Simulation summary

[rev-vdW-DF2//r2SCAN+rVV10] bare TiN(100), reaction [C4H9S]* + AlHMe2 → Me* + [C4H9S]AlHMe (AlHMe2 = hydridodimethylaluminium) at a full inhibitor layer of butanethiol (bound by BuSH → C4H9S* + ½ H2; 5.6 per nm²), less one molecule per cell,, 1.78 nm² cell (remark: not checked against measurements; from a constrained structure, not a true saddle; other bonds change too; the products lie above the transition state; the reference layer relaxed to a lower form; the top may be a constrained point on the way into the layer): apparent barrier (transition state vs. separated reactants) = 0.38 eV
[transition-state theory on optB88-vdW//r2SCAN+rVV10] amorphous HfO2 with 6.7 OH per nm², reaction O-H* + Hf(NMe2)4 → O-Hf(NMe2)3* + HNMe2 (Hf(NMe2)4 = tetrakis(dimethylamido)hafnium) at a full inhibitor layer of butanoic acid (bound by nPrCOOH + OH* → C4H7O2* + H2O; 5.0 per nm²), less one molecule per cell,, 1.19 nm² cell, gas at 10 Pa (remark: not checked against measurements; a surface atom is drawn up, over an unknown barrier; an unconfirmed saddle; one patch of a glass that a learned potential made; the top may be a constrained point on the way into the layer; with estimated vibrations): log10 of the net turnover frequency in s⁻¹ at 150 °C, neglecting competing reactions = -8.0, log10 of the net turnover frequency in s⁻¹ at 250 °C, neglecting competing reactions = -7.6, log10 of the net turnover frequency in s⁻¹ at 350 °C, neglecting competing reactions = -7.4
[transition-state theory on r2SCAN+rVV10] bare W(110), reaction C8H20NSi* + H2O → SiMe2(nBu)(NMe2) + OH* at a full inhibitor layer of butyl(dimethylamino)dimethylsilane (bound by SiMe2(nBu)(NMe2) → SiC8H20N* + ½ H2; 2.0 per nm²), 1.48 nm² cell, gas at 10 Pa (remark: this method missed its lab check on layers' densities and losses; a higher saddle may lie on the way): Arrhenius activation energy at 250 °C, relative to the adsorbed state = 0.58 eV, log₁₀ of the Arrhenius prefactor for the surface reaction starting from the adsorbed state, in s⁻¹, at 250 °C = 11.5, base-10 logarithm of the unimolecular rate constant from the adsorbed state in s⁻¹ at 250 °C = 5.9, log10(k_rev/s⁻¹) at 250 °C = -1.7, log10 of the probability of reaction per gas-surface collision at 250 °C = -7.9
[transition-state theory on optB88-vdW//r2SCAN+rVV10] a-SiO2 (4.1 OH/nm²), reaction [C8H17O3P]H* + Ru(EtCp)2 → [C8H17O3P]Ru(EtCp)* + EtCpH (Ru(EtCp)2 = bis(ethylcyclopentadienyl)ruthenium) at a full inhibitor layer of octylphosphonic acid (bound by OctPO3H2 + OH* → PC8H18O3* + H2O; 4.1 per nm²), 1.45 nm² cell, gas at 10 Pa (remark: not checked against measurements; from a constrained structure, not a true saddle; one patch of a glass that a learned potential made; the slab has a lower form; with estimated vibrations): Arrhenius activation energy at 250 °C, relative to the adsorbed state = 5.40 eV, base-10 logarithm of the unimolecular rate constant from the adsorbed state in s⁻¹ at 250 °C = -40.9, log10 of the probability of reaction per gas-surface collision at 250 °C = -52.2
[transition-state theory on rev-vdW-DF2//r2SCAN+rVV10] bare Cu(111), reaction HfCp2Me2 → HfC11H13* + CH3* (HfCp2Me2 = bis(cyclopentadienyl)dimethylhafnium) at a full inhibitor layer of pyridine (bound by pyridine → C5H4N* + ½ H2; 4.7 per nm²), 1.48 nm² cell, gas at 10 Pa (remark: not checked against measurements; a structure isn't fully relaxed; a surface atom is drawn up, over an unknown barrier; from a constrained structure, not a true saddle; the final products' energy is unknown; the inhibitors move aside, over an unknown barrier; with estimated vibrations): log10 of the net turnover frequency in s⁻¹ at 150 °C, neglecting competing reactions = -55.1, log10 of the net turnover frequency in s⁻¹ at 250 °C, neglecting competing reactions = -44.9, log10 of the net turnover frequency in s⁻¹ at 350 °C, neglecting competing reactions = -38.0
[rev-vdW-DF2//r2SCAN+rVV10] bare Ru(0001), reaction HfCp2Me2 → C12H15Hf* + H* (by C-H scission; HfCp2Me2 = bis(cyclopentadienyl)dimethylhafnium) at a full inhibitor layer of bis(dimethylamino)dimethylsilane (bound by SiMe2(NMe2)2 → SiC6H17N2* + ½ H2; 1.9 per nm²), less one molecule per cell,, 1.57 nm² cell (remark: not checked against measurements): apparent barrier (transition state vs. separated reactants) = -0.70 eV, reaction barrier from the adsorbed state = 0.54 eV, ΔE‡ shift of the TS level by the inhibitor (inhibited − uninhibited, best site on each) = 0.34 eV, reaction energy with the products still adsorbed, referenced to the separated reactants = -1.47 eV